adsorbate-free Mo(110) against non-crystalline Si₃N₄ with 4.3 NH₂ and 4.3 NH per square nanometre, initial uptake of MoOF4 after the inhibitor (dimethylamino)trimethylsilane (100 Pa; a layer with a one-molecule gap in each cell wherever it stays), precursor at 10 Pa by transition-state theory on optB88-vdW//r2SCAN+rVV10 (no better than guessing on published processes) (remark: r2SCAN+rVV10 missed its lab check on sticking probabilities; first steps on ideal surfaces, not a film's selectivity; one patch of a glass that a learned potential made; the slab has a lower form; this approach missed its lab check on selectivity; uptake on Mo(110) may be too high) => log10 of the uptake rate ratio of Mo(110) to Si₃N₄ at 250 °C 0.0, log10 of the uptake rate ratio of Mo(110) to Si₃N₄ at 400 °C 0.0, log10 of the uptake rate ratio of Mo(110) to Si₃N₄ at 550 °C 0.0